Computed values

reaction Ru(dmbd)(CO)3* + O* → Ru(CH3C(CH)C(CH2)CH3)(CO)3* + OH* on Ru(0001), dmbd: 2,3-dimethylbutadiene | r²SCAN+rVV10//rev-vdW-DF2 (remark: this method puts whole depositions too far uphill; a ligand is bound by another atom than usual) | reaction energy for separately adsorbed reactants and products 0.40 eV
HI* → H* + I* on Mo(321) | rev-vdW-DF2 (remark: not checked against measurements) | reaction energy for separately adsorbed reactants and products -2.47 eV